* cubic LaB₆ (lanthanum hexaboride) (Pm3̄m), (110) surface plane, 5.8-Å-thick slab: DFT-PBEsol work function 4.96 eV [experiment: work function = 2.5 eV (single crystal, (110) face, 298 K, clean, photoelectron spectroscopy)]
* trigonal MoSi₃C₄ (P3m1), (112̄0) surface plane, 7.7-Å-thick slab: rev-vdW-DF2 work function 4.94 eV